First-principles data

gas-phase negative ion formation via e⁻ + Cl2O → ClO⁻ + Cl by ωB97M-V//ωB97X-D3(BJ) (remark: not checked against measurements) → thermodynamic energy threshold E_thr at 0 K -0.74 eV
otherwise clean Si(001)-2×1 with one P atom in the nearest top site of the same kind that isn't bonded to the site, reaction SiH2* → SiH* + H* (decomposition of an adsorbed fragment; the group's H moves to a surface Si atom that is bonded to its site) bridging neighbouring atoms of two dimers in one row (Si and Si), 2.36 nm² supercell by r2SCAN+rVV10 → d(H–Si) at the TS (bond formed) 1.70 Å, d(Si–H) at the TS (bond cleaved) 1.87 Å, minimum possible magnitude of the imaginary frequency at the saddle point 804 1/cm
β-Si3N4(0001) with 6.0 NH2 and 6.0 NH per nm², surface N atom (bonded to 2 H and Si, and to Hf of the adsorbate; 0.2 Å above the adsorbate-free surface's top heavy atom) beside the adsorbed product of the step N-H* + HfCp(NMe2)3 → N-Hf(NMe2)3* + CpH, coverage 0.67 per nm² by r2SCAN+rVV10 (remark: the product may have lower forms) → shortest N–H bond length 1.01 Å, max. N-H bond distance 1.02 Å, interatomic distance between bonded N and Si atoms 1.76 Å, surface–adsorbate N–Hf bond length 2.62 Å
Al5Mo (R-3c), stoichiometric crystal by RPBE + transition-state theory with r2SCAN vibrations (remark: the same calculation in r2SCAN missed its lab check on diffusion in compounds; a lower path may exist) → activation energy for net-transport (non-tracer) diffusion of Al in the basal plane at 300 °C 1.24 eV, log10[D_Al (cm² s⁻¹)] for net mass transport, not tracer diffusion, at 100 °C, ⊥ c -18.4, log10[D_Al (cm² s⁻¹)] for net mass transport, not tracer diffusion, at 300 °C, ⊥ c -12.6, log10[D_Al (cm² s⁻¹)] for net mass transport, not tracer diffusion, at 400 °C, ⊥ c -11.0
the Mo adatom on bcc Mo(111), in a larger cell of 135 sites, ideal cut by DFT (PBEsol) (remark: not checked against measurements; this ideal face wouldn't be stable in equilibrium) → formation energy E_f, bulk reference 0.22 eV
CH2CH2CH2CH2CH2 ring adsorbed on Al/Ni-terminated NiAl(110) by optB88-vdW//rev-vdW-DF2 (remark: the same calculation in rev-vdW-DF2 missed its lab check) → E_ad (negative = bound) -0.48 eV, energy of formation from CH4(g) and H2(g) 3.00 eV
N-terminated (10-11) surface of ε-phase TaN with a layer of adsorbed F atoms, supercell area of 1.12 nm² by optB88-vdW//rev-vdW-DF2 (remark: not checked against measurements; the surface itself rearranges; may be far too high, as forms that rebuild the surface were set aside) → mean reaction energy per adsorbate for forming the adlayer from F2(g), at 17.9 nm⁻² -3.93 eV
the reaction Si3H8* + I* → SiH3SiH2SiH2* + HI* on Si-terminated tetragonal MoSi2(112) by optB88-vdW//rev-vdW-DF2 (remark: the same calculation in rev-vdW-DF2 missed its lab check) → transition-state energy relative to the separately adsorbed reactants 1.23 eV